rhombohedral In4S2Se (R-3m) was studied in MACE-MPA-0 (machine-learned potential) (remark: doubtful: it includes the strain energy of another functional's geometry), where its formation energy equals -0.36 eV/atom.
monoclinic Mg2SiSnSr2 (P2_1/m) was studied in LAK, where its calculated band gap equals 0.00 eV.
Within optPBE-vdW, Cd5Mg3Se6Te2 (R3m) (remark: doubtful: the gap is so narrow that the bands may be inverted) is found to have a mean electron effective mass of 0.09 m_e.
Within r2SCAN, trigonal Br6CdSbTl (P312) is found to have an elastic Debye temperature of 109.5 K.
Tl2SeCl4Br2 (I4/mmm) (-1.5% biaxial strain in the (001) plane) was studied in PBEsol, where its mean electron effective mass equals 0.43 m_e.
Within HSE06+D3, orthorhombic BrH3Pb (Cmc2_1) is found to have a mean electron effective mass of 0.38 m_e.
Within r2SCAN, orthorhombic HfSe2 (Pca2_1) is found to have a hole mass (harmonic mean over directions) of 0.290 m_e.
Within MACE-MPA-0 (machine-learned potential), rhombohedral In2N4ScY (R3m) is found to have a shear modulus (Hill average) of 92.44 GPa, a Young's modulus (Hill average) of 231.9 GPa, an elastic constant C11 of 306.9 GPa, an elastic constant C12 of 100.2 GPa, an elastic constant C13 of 82.31 GPa and an elastic constant C33 of 275.4 GPa.
Ru2As3P (Pm) was studied in WC, where its hole mass (harmonic mean over directions) equals 0.261 m_e.
Within PBEsol, tetragonal InPtSi (P4/nmm) (+0.75% uniaxial strain along [110]) is found to have a density of states within about 0.2 eV of the Fermi level of 0.328 states/eV per atom, an energy relative to the unstrained cell of 0.320 meV/atom and a uniaxial stress, positive in tension of 0.611 GPa.
ZrPtAu7 (Imm2) was studied in r2SCAN (remark: doubtful: two programs disagree under PBEsol), where its lattice constant c equals 8.807 Å.
Within LDA, orthorhombic ordered Zr0.25Hf0.75N (Cmmm) is found to have a density of states within about 0.2 eV of the Fermi level of 0.297 states/eV per atom.
trigonal Cr2PdTe6 (P-31m) was studied in optB88-vdW, where its net magnetic moment equals 0.56 μB/atom.
Within r2SCAN, hexagonal AsAuSr (P-6m2) (+1.6% biaxial strain in the (0001) plane) is found to have a volume of 25.4 Å³/atom.
tetragonal Hg2STe2Zn (I-4m2) was studied in vdW-DF2, where its formation energy equals -0.30 eV/atom.
hexagonal GaIn2Mg3Sr3 (P-62m) was studied in HSE06, where its formation energy equals -0.33 eV/atom.
triclinic F12P2Pd (P-1) was studied in rev-vdW-DF2, where its calculated band gap equals 0.80 eV.
Within rMGGAC, MoMnGaC (P-3m1) is found to have a density of states within about 0.2 eV of the Fermi level of 0.417 states/eV per atom, a spin polarisation near the Fermi level of -0.36 % and a largest spin moment on one atom of 2.873 μB.
Within rev-vdW-DF2, hexagonal ordered InSe0.5S0.5 (P-6m2) (+1% biaxial strain in the (0001) plane) is found to have an energy relative to the unstrained cell of 1.370 meV/atom and a mean in-plane stress, positive in tension of 0.773 GPa.
hexagonal Al3CoTa2 (P6_3/mmc) was studied in mBEEF, where its formation energy equals -0.42 eV/atom.
NiAs-type IrSn (at 12 GPa) was studied in PBEsol, where its density of states within about 0.2 eV of the Fermi level equals 0.356 states/eV per atom and its mean Fermi velocity equals 8.446 10⁵ m/s.
tetragonal Ge2Mn (I4/mcm) was studied in rVV10, where its volume equals 15.2 Å³/atom.
Within PBEsol, cubic CaKO6Ta2 (Fm-3m) (remark: without LO-TO splitting) is found to have a highest zone-center phonon frequency of 879 cm-1.
MnCoAl (I4mm) was studied in PBEsol, where its volume equals 11.6 Å³/atom.